Simulation summary

When MoReTiS₃Se₃ (space group Cm) is calculated with r2SCAN+D3(BJ), the density of electronic states g(E) within roughly 0.4 eV on either side of the Fermi level is 0.168 states/eV per atom and the ΔH_mix relative to TiMo₂S₃Se₃ (Cm) and TiRe₂S₃Se₃ (Cm) is -29.06 meV atom⁻¹.
We ran HSE06 on Mo incorporated on the Y sublattice (Mo_Y) in ScY₃O₆ (space group R3̄) (sublattice concentration 1/12) and found that its a-axis length is 9.370 angstrom, its cell length c is 10.91 angstrom, its mean dopant-site bond length (CN = 6) is 2.185 angstrom and its change in average atomic volume is -1.270 %.
We ran HSE06 on Na4AgCl5 (space group R-3m) (remark: doubtful: it includes the strain energy of another functional's geometry) and found that its ΔEf is -1.65 eV per atom.
We ran PBEsol on the neutral In vacancy (V_In) in Ga₃In₄Ba (space group P4/mmm) (supercell size: 32 atoms) and found that its density of electronic states g(E) within roughly 0.4 eV on either side of the Fermi level is 0.325 states/eV per atom.
We ran PBEsol on SnFe₃ (space group Fm3̄m) and found that its density of electronic states g(E) within roughly 0.4 eV on either side of the Fermi level is 0.900 states/eV per atom, its spin polarisation in the vicinity of the Fermi level is -35.42 %, its VRH shear modulus G is 50.11 GPa, its modulus of elasticity (Hill average) is 137.0 GPa, its stiffness matrix element C11 is 188.5 GPa and its stiffness matrix element C12 is 163.9 GPa.
When a (1 0 0)-oriented surface of Co₅Fe₂Ti (space group I4/mmm) (film thickness 3.9 Å) is calculated with PBEsol+DMFT, the maximum long-time d-shell magnetic moment in the paramagnetic phase is 2.657 μB and the largest instantaneous d-shell magnetic moment is 2.833 μB.
When WTa₁₀ (space group C2/m) is calculated with HSE06, the density of electronic states g(E) within roughly 0.4 eV on either side of the Fermi level is 0.983 states/eV per atom.
When a (101̄0)-oriented surface of Pt₂ScLaGe₂ (space group P3̄m1) (film thickness 15.1 Å) is calculated with r²SCAN, the γ_surf is 1.71 J/m2.